Simulation summary

tetragonal CaRuFeP2 [#119], neutral Ru antisite on the P site, 25 atoms/cell | PBEsol+DMFT | largest persistent d-electron local moment in the paramagnet: 0.574 μB | largest instantaneous d-electron local moment: 1.818 μB
Mn3WO6 [R3] | PBEsol+DMFT | largest persistent d-electron local moment in the paramagnet: 4.832 μB | largest instantaneous d-electron local moment: 4.848 μB
NbPd6Zn [P4/mmm], neutral Nb-on-Zn antisite, 32-atom cell | PBEsol+DMFT | largest persistent d-electron local moment in the paramagnet: 0.125 μB | largest instantaneous d-electron local moment: 1.747 μB
MnCuGa, (11-20)-cut slab, approx. thickness 8 Å, Li instead of the outermost Cu | PBEsol+DMFT | largest persistent d-electron local moment in the paramagnet: 3.387 μB | largest instantaneous d-electron local moment: 3.552 μB
Fe6Co, (11-20)-cut slab, film thickness ~10 Å, {321}-oriented with respect to the parent cubic axes | PBEsol+DMFT | largest persistent d-electron local moment in the paramagnet: 2.528 μB | largest instantaneous d-electron local moment: 2.753 μB
cubic Cr4SnS8 [#216] | PBEsol+DMFT | largest persistent d-electron local moment in the paramagnet: 3.066 μB | largest instantaneous d-electron local moment: 3.300 μB
Mg6YTi [P4/mmm], neutral Ti vacancy, 32-atom cell | PBEsol+DMFT | largest persistent d-electron local moment in the paramagnet: 2.249 μB | largest instantaneous d-electron local moment: 2.642 μB
chi-WCo3, Bi-for-Co substitution, 1 of 18 replaced | PBEsol+DMFT | largest persistent d-electron local moment in the paramagnet: 0.283 μB | largest instantaneous d-electron local moment: 1.485 μB
Fe6B2Ge [Immm], C substituting for B (next to 1 B and 8 Fe), 1 in 8 | PBEsol+DMFT | largest persistent d-electron local moment in the paramagnet: 1.150 μB | largest instantaneous d-electron local moment: 2.025 μB
MnAg3Se4 [I-42m] | PBEsol+DMFT | largest persistent d-electron local moment in the paramagnet: 3.156 μB | largest instantaneous d-electron local moment: 3.460 μB
tetragonal CaCrNiAs2 [#119] | PBEsol+DMFT | largest persistent d-electron local moment in the paramagnet: 2.029 μB | largest instantaneous d-electron local moment: 2.806 μB
trigonal VCl3 [#162], two-dimensional crystal, 2-layer-thick film | PBEsol+DMFT | largest persistent d-electron local moment in the paramagnet: 2.018 μB | largest instantaneous d-electron local moment: 2.246 μB